| compound | space group | system | functional | remark | result |
|---|---|---|---|---|---|
| LaNi2O4 | C2/c | Sr substituting for La, 1 in 4 | PBEsol | doubtful: it relaxed to a cell whose proportions differ from the given one's by over 8% | mean density of states in a window of roughly ±0.4 eV centred on EF 0.618 states/eV per atom; DOS spin polarization near EF -59.69 %; net μ_spin per cell 5 Bohr magnetons; largest on-site spin moment 0.479 Bohr magnetons |
| tetragonal Hf4NbC5 | I4/m | substitutional Mo on the Nb site, site fraction 1/4 | r²SCAN+SOC | - | mean density of states in a window of roughly ±0.4 eV centred on EF 0.229 states/eV per atom |